r2SCAN gives BaPdGe2 (R-3m, no. 166) an electrons per atom (filled shells, Ge 4p) of 3.0 and a band centre from the Fermi level (filled shells, Ge 4p) of -2.79 eV. r2SCAN gives 10H-ZnS a gap slope with pressure of 58.8 meV/GPa, a computed gap slope with log volume of -4.61 eV, a computed least direct gap slope with log volume of -4.61 eV and a hydrostatic bulk modulus of 78.5 GPa. When ZnS (sphalerite, F-43m) is measured, the bulk modulus is 75.2 GPa. When ZnS (zinc-blende, F-43m) is measured, the pressure slope of the gap is 67.2 meV/GPa (298 K, direct gap, linear coefficient of quadratic fit, optical absorption). HSE06 predicts that Na6MnI2Br6 (Fm-3m) has a computed band gap of 4.8 eV. r2SCAN+rVV10 predicts that In2(O2)F6 (Fmmm) has a mean electron effective mass of 0.75 m_e.